* cobalt metagermanate (R32, No. 155), opposite spins on successive (10$\bar{1}$0) layers: HSE06 hybrid DFT calculated VBM–CBM gap 2.70 eV
* CaAuZn2Ga (I4mm): DFT (PBEsol) bulk modulus B 73 GPa
* vanadium disulfide (P$\bar{6}$m2, No. 187), using the MoS$_2$ cell parameters: rev-vdW-DF2 power reflection coefficient at 589 nm 41.89 %, RI at 589 nm 3.363, imaginary part of the refractive index at 589 nm 2.028, RI at 193 nm 1.138, imaginary part of the refractive index at 193 nm 1.598
* C$_{18}$H$_4$F$_4$N$_4$S$_4$ (P$\bar{1}$, No. 2), pressure: 1.5 GPa: HSE06+D3 (remark: doubtful) average electron effective mass 1.80 m_0